DFT results

scalar-relativistic CCSD(T) run on free pair of neutral neon and rhodium atoms, lowest state found, head-on (180° c.m. scattering), c.m. energies (remark: not checked against measurements) finished: turning-point distance for a collision energy of 1 eV = 2.019 angstrom, turning-point distance for a collision energy of 10 eV = 1.432 angstrom, turning-point distance for a collision energy of 30 eV = 1.191 angstrom, turning-point distance for a collision energy of 300 eV = 0.688 angstrom, turning-point distance for a collision energy of 1000 eV = 0.4816 angstrom, turning-point distance for a collision energy of 3000 eV = 0.3154 angstrom